Computed values

| Compound | Case | Method | Remark | Standard Gibbs free energy change at 25 °C [kJ mol⁻¹] |
|---|---|---|---|---|
| aqueous conversion of [Pb(C3H4N2)2(H2O)2]²⁺ (distorted seesaw, singlet, ligand bound by 2 ring N, protonated at ring N ×2) to [Pb(C3H4N2)2(H2O)]²⁺ (trigonal pyramidal, singlet, ligand bound by 2 ring N, protonated at ring N ×2) | balanced by liquid water; ligand, in any protonation state: imidazole | PBE0-D3(BJ)/SMD//B3LYP-D4 with no outer waters | not checked against measurements | -3.0 |
| aqueous conversion of [Mg(C3H3O4)(H2O)4]⁺ (octahedral, singlet, ligand bound by 2 carboxyl O, protonated at carboxyl O) to [Mg(C3H3O4)(H2O)5]⁺ (octahedral, singlet, ligand bound by 1 carboxyl O, protonated at carboxyl O) | balanced by liquid water; ligand, in any protonation state: malonate | r2SCAN-D4/SMD//B3LYP-D4 with no outer waters | not checked against measurements | 1.8 |
| aqueous conversion of [Al(C9H6NO)(H2O)4]²⁺ (octahedral, singlet, ligand bound by 1 phenolic O and 1 ring N) to [Al(C9H7NO)(OH)(H2O)4]²⁺ (octahedral, singlet, ligand bound by 1 phenolic O, protonated at ring N) | balanced by liquid water; ligand, in any protonation state: 8-hydroxyquinolinate | ωB97M-V/SMD//B3LYP-D4 with no outer waters | not checked against measurements | 10.7 |